First-principles data

[MACE-MPA-0+D3(BJ) (machine-learned potential)] orpiment (As2S3), As-site Cd (site 2 of 2), site fraction 1/16: substitution energy = -0.03 eV
[MACE-MPA-0 (machine-learned potential)] cobalt zirconium silicide Co2ZrSi2 in I4/mmm, Zr-site Ag, site fraction 1/5: substitution energy = 3.72 eV
[MACE-MPA-0 (machine-learned potential)] Ag-Cu compound AgCu7 in Fmmm, Cu-site Co (site 2 of 3), site fraction 1/28: substitution energy = 0.70 eV
[r2SCAN+SOC] ordered LaAs0.8Sb0.2 in Immm, As-site Ge (site 1 of 2), site fraction 1/12 (remark: doubtful: it includes the strain energy of another functional's geometry): substitution energy = 2.43 eV
[r²SCAN] TaIr3 in R-3m, Zr substituting for Ta (site 1 of 2), 1 in 12: substitution energy = -0.14 eV
[LDA] VMoAs4 in Cm, P substituting for As (next to 3 As, 2 Mo and 1 V), 1 in 24 (remark: doubtful: it includes the strain energy of another functional's geometry): substitution energy = -0.39 eV
[r2SCAN+D3(BJ)+SOC] ordered In0.6Al0.4P0.6Sb0.4 in Cm, P-site Si (site 3 of 3), site fraction 1/9 (remark: doubtful: it includes the strain energy of another functional's geometry): substitution energy = 1.80 eV
[r²SCAN] ordered Ga0.25Al0.75P0.25As0.75 in P3m1, P-site Ge, site fraction 1/4: substitution energy = 2.37 eV
[r²SCAN] fluorite CaF2, Ca-site Pd, site fraction 1/8: substitution energy = 9.09 eV
[PBEsol] Sc-Ru-Zn-Ga compound Sc4Ru2ZnGa in R-3m, Zn-site Al, site fraction 1/4: substitution energy = -0.17 eV
[PBEsol] Pt-Al compound Pt2Al3 in P-3m1, Al-site Zn (11-fold site), site fraction 1/27 (remark: doubtful): substitution energy = 0.81 eV
[PBEsol] Fe-Ir-Zn compound FeIr2Zn in P4/mmm, Zn-site In, site fraction 1/8: substitution energy = 0.47 eV
[r²SCAN] InAl2N2As in Cm, S substituting for N (site 1 of 4), 1 in 12 (remark: doubtful): substitution energy = -0.17 eV
[PET-OMat-S (machine-learned potential)] Zn6S2Se3Te in Cm, Se-site Sb (site 2 of 3), site fraction 1/9: substitution energy = 2.21 eV
[SevenNet-0 (machine-learned potential)] TiV5Pd2 in P-4m2, Sc substituting for Ti, 1 in 4: substitution energy = 0.48 eV
[rVV10] titanium vanadium tin selenide TiVSn2Se8 in P1, Se-site As (site 6 of 8), site fraction 1/16: substitution energy = 0.72 eV
[LDA] yttrium platinum nickel carbide Y2PtNiC in P4/mmm, Ni-site Au, site fraction 1/6 (remark: doubtful: it includes the strain energy of another functional's geometry): substitution energy = 1.04 eV
[PET-OMat-S (machine-learned potential)] anatase TiO2 in I41/amd, Ru substituting for Ti, 1 in 10: substitution energy = 7.23 eV
[HSE06] MgVO3 in Cmcm, Ti substituting for V, 1 in 6 (remark: doubtful: it includes the strain energy of another functional's geometry): substitution energy = -1.40 eV
[PBEsol] wurtzite CdSe in P6_3mc, Cd-site Pd, site fraction 1/18: substitution energy = 2.19 eV
[r2SCAN+D3(BJ)-ATM] ordered In0.8Al0.2P0.2Sb0.8 in Cm, In-site Cd (site 2 of 4), site fraction 1/12 (remark: doubtful): substitution energy = 0.55 eV
[AM05] Ru-Al compound RuAl2 in I4/mmm, Ru-site Ta, site fraction 1/9 (remark: doubtful: it includes the strain energy of another functional's geometry): substitution energy = 2.92 eV
[HSE06] Ba2ZnO3 in C2/c, Ge substituting for Zn, 1 in 4 (remark: doubtful: it includes the strain energy of another functional's geometry): substitution energy = 0.96 eV
[r2SCAN+D3(BJ)-ATM] wurtz-stannite Cu2CdSiS4, Cd-site Pd, site fraction 1/4 (remark: doubtful: it includes the strain energy of another functional's geometry): substitution energy = 1.75 eV
[HSE06] Zr-Ru-Al compound ZrRuAl in P31m, Al-site Sn, site fraction 1/9: substitution energy = 0.17 eV
[r²SCAN] Zr8In2C3N3 in P-3m1, Zr-site Pb (next to 6 C), site fraction 1/24: substitution energy = 7.88 eV
[PBEsol] In4NAs3 in Amm2, As-site S (site 1 of 2), site fraction 1/12: substitution energy = -1.11 eV
[r2SCAN+rVV10] La-Rh-Zn-Ga compound La2Rh4ZnGa3 in P-4m2, Zn-site Al, site fraction 1/4: substitution energy = -0.72 eV
[PET-OMAD-S (machine-learned potential)] yttrium boride YB4 in P4/mbm, Y-site Lu, site fraction 1/8: substitution energy = 1.03 eV
[PET-OMat-S (machine-learned potential)] Pb5Sn2Se7 in P-1, In substituting for Sn, 1 in 4: substitution energy = 0.11 eV
[PBEsol] HfNb3CN2 in C2, Nb-site vanadium (site 3 of 3), site fraction 1/15: substitution energy = 0.43 eV
[r2SCAN+SOC] francium gold selenide FrAu3Se2 in P-3m1, Au-site Mg, site fraction 1/18: substitution energy = -0.02 eV